Simulation summary

C vacancy near the interface of SiO2 on 4H-SiC(11-20), 0.8 Å into the 4H-SiC from interface 2, at a site bonded to 1 O + 3 Si by r2SCAN (remark: one site in one model; one charge is only metastable; not converged with the cell's size; a charge may be bound only by the small cell; an unsure charge correction; the same calculation in HSE06 missed its lab check) => transition level above valence band of 4H-SiC (-3/-4) 2.73 eV